Computed values

Within r2SCAN meta-GGA, the (100) surface of YbMo2Al4 (space group I4/mmm) (ending in 2 Al over YbMo2) is found to have a work function of 4.29 eV.